Computed values

According to DFT-PBEsol, Gd replacing Y in LaYRu<sub>2</sub>Si<sub>2</sub> (P4mm, tetragonal) (on 1 of 4 sublattice sites) has a DOS within ~0.4 eV of E<sub>F</sub> of 0.681 states/eV per atom, a spin polarization around the Fermi energy of -1.93 %, a net magnetic moment of the simulation cell (spin only) of 7.338 μB and a maximum local spin moment of 7.021 μB.
According to DFT-PBEsol, SrAu<sub>3</sub>Si<sub>2</sub> (C2/m, monoclinic) has a DOS within ~0.4 eV of E<sub>F</sub> of 0.374 states/eV per atom, a G<sub>H</sub> of 30.14 GPa, an isotropic Young's modulus in the Voigt–Reuss–Hill (VRH) scheme of 81.67 GPa, a Poisson's ratio ν<sub>H</sub> in the Hill approximation of 0.355, an aggregate compressional wave velocity V<sub>P</sub> of 3.590 km s⁻¹ and a polycrystalline shear wave velocity of 1.702 km s⁻¹.